When Zn$_3$AgKSO$_3$ (Cm) is calculated with PBEsol, the Debye temperature derived from elastic moduli is 269.0 K. When Cd$_2$MgS$_2$Se (Imm2) is calculated with PBEsol, the Debye temperature derived from elastic moduli is 224.7 K. When Ga2AlP2As (Cm) is calculated with PET-OMAD-S (machine-learned potential), the Debye temperature derived from elastic moduli is 387.1 K. We ran PET-OMAD-S (machine-learned potential) on Sc$_3$In$_2$P$_3$N$_2$ (C2/m) and found that its Debye temperature derived from elastic moduli is 408.6 K. We ran MACE-MPA-0+D3(BJ) (machine-learned potential) on Ga$_6$NP$_4$As (R3) and found that its Debye temperature derived from elastic moduli is 364.1 K. We ran PBEsol on PbSn$_2$Si (I$\bar{4}$2d) and found that its Debye temperature derived from elastic moduli is 201.0 K. We ran PBEsol on ZnLaAsN (R3m) and found that its Debye temperature derived from elastic moduli is 238.6 K. We ran r2SCAN on SnY$_2$Se (R$\bar{3}$m) and found that its Debye temperature derived from elastic moduli is 268.2 K. We ran PBEsol on ordered KSe$_{0.75}$S$_{0.25}$ (P3m1) and found that its Debye temperature derived from elastic moduli is 192.0 K. When K2NaLiCu4Se4 (C2/m) is calculated with PBEsol, the Debye temperature derived from elastic moduli is 272.4 K. When AlMg$_2$NO$_2$ (Cmc2$_1$) is calculated with PBEsol, the Debye temperature derived from elastic moduli is 683.4 K. When Zn$_2$CuTa (P4/mmm) is calculated with PBEsol, the Debye temperature derived from elastic moduli is 343.4 K. When RaGaO6I (P312) is calculated with PBEsol, the Debye temperature derived from elastic moduli is 340.6 K. We ran MACE-MPA-0 (machine-learned potential) on AuSbO2 (P21/m) and found that its Debye temperature derived from elastic moduli is 146.7 K. When Pb$_2$CuP$_3$ (Imm2) is calculated with PBEsol, the Debye temperature derived from elastic moduli is 228.6 K. We ran PBEsol on CsKS (P4/nmm) and found that its Debye temperature derived from elastic moduli is 156.9 K.